r2SCAN meta-GGA run on SrY5S6 [C2/m, monoclinic] finished: real part of the dielectric constant at a wavelength of 633 nm = -5.4, imaginary permittivity ε″ at 633 nm = 1.4
r2SCAN+rVV10 run on K3PaSn2S6 [C2/m] finished: mh* (∥ a) = 0.59 mₑ, hole effective mass along b = 0.62 mₑ
r2SCAN+rVV10 run on La6BiAs3P2 [C2/m, monoclinic] finished: ε2 at 0.5 eV excluding the intraband (Drude) term = 7.6, ε2 at 0.75 eV excluding the intraband (Drude) term = 11, ε2 at 1 eV excluding the intraband (Drude) term = 10, ε2 at 1.25 eV excluding the intraband (Drude) term = 9.2, ε2 at 1.5 eV excluding the intraband (Drude) term = 9.0, ε2 at 2 eV excluding the intraband (Drude) term = 8.1
r2SCAN+rVV10 run on Ba3InAs3 [Pnma, orthorhombic] finished: average atomic basin volume of barium from Bader analysis = 29.4 Å³, average atomic basin volume of indium from Bader analysis = 23.8 Å³, average atomic basin volume of arsenic from Bader analysis = 40.3 Å³